Calculated properties

rev-vdW-DF2//r2SCAN+rVV10 gives the reaction O-H* + Hf(OiPr)4 → O-Hf(OiPr)3* + iPrOH (Hf(OiPr)4 = tetraisopropoxohafnium) at a full inhibitor layer of bis(dimethylamino)dimethylsilane (bound by SiMe2(NMe2)2 + H* → SiC4H12N* + C2H7N; 1.7 per nm²), less one molecule per cell, on a-HfO2 with an OH site density of 6.7 sites/nm² (1.19 nm² supercell) (remark: not checked against measurements; crowded by its periodic images; one patch of a glass that a learned potential made) an activation barrier (from the adsorbed state) of 0.33 eV.

r2SCAN+rVV10 gives the reaction Ru(EtCp)2 → C14H17Ru* + H* (by C-H scission; Ru(EtCp)2 = bis(ethylcyclopentadienyl)ruthenium) at a full inhibitor layer of thiophene (bound by thiophene → C4H3S* + ½ H2; 4.7 per nm²) on bare Cu(111) slab (1.48 nm² supercell) (remark: an unconfirmed saddle; the inhibitors move aside, over an unknown barrier) a Bader charge of the reacting Cu atom at the transition state of 0.20 e, a Bader charge of the reacting C atom at the transition state of -0.17 e and a Bader charge of the reacting H atom at the transition state of -0.14 e.